{"compound": "tetragonal Rh2NdP2", "space_group": "P4/nmm", "method": "r2SCAN", "CIELAB lightness L*": 74, "colour parameter a*": 3, "b* (CIELAB color)": 4, "colour coordinate C* (CIELAB)": 5}